Within GGA-PBEsol, an AgCuIn2Bi2(1 1 0) slab (space group F222, No. 22) (4.8 Å thin film) is found to have a surface energy of 0.47 J/m².